Within r2SCAN+rVV10, the reaction C5H13O3Si* + H2O → C5H14O3Si + OH* at a full inhibitor layer of trimethoxy(propyl)silane (bound by Si(nPr)(OMe)3 + H* → SiC5H13O2* + CH4O; 1.8 per nm²) on TiN(111) ending in a complete oxygen layer at the would-be nitrogen sites, with every third O atom bonded to H (1.62 nm² cell) is found to have a Bader partial charge on the reacting H atom in the transition-state structure of 0.66 e.

Within optB88-vdW//r2SCAN+rVV10, the reaction [C5H7O2]* + HfCpCl3 → Cl* + [C5H7O2]Hf(C5H5)Cl2* (HfCpCl3 = trichloro(cyclopentadienyl)hafnium) at a full inhibitor layer of acetylacetone (enol) (bound by Hacac + OH* → C5H7O2* + H2O; 3.3 per nm²) on amorphous HfO2 with 6.7×10¹⁴ OH/cm² (1.19 nm² cell) (remark: not checked against measurements; from a constrained structure, not a true saddle; one patch of a glass that a learned potential made; the true top may be higher) is found to have a transition-state energy relative to the separated reactants of 0.66 eV.